Formula; System; Theory; Remark; Adsorption energy (negative if bound) [eV]
H2S adsorbate on hydroxylated α-phase Al2O3(1-102) with surface densities of 4.1 nm⁻² terminal OH and 4.1 nm⁻² bridging OH; coverage 0.82 per nm², intact; rev-vdW-DF2//r2SCAN+rVV10; "not checked against measurements; at best metastable, as a reacted form is lower in r2SCAN+rVV10"; -0.84